First-principles data

cyclo[C(C(C)(CH3))CHCC(C)CHCH] adsorbed on Ru(10-11) was studied in rev-vdW-DF2, where its total net Bader charge summed over the adsorbate atoms equals -1.50 e, its adsorption-induced work function change at a coverage of one adsorbate per 1.59 nm² equals -0.55 eV and its maximum harmonic vibrational wavenumber of the adsorbate equals 3082 cm⁻¹.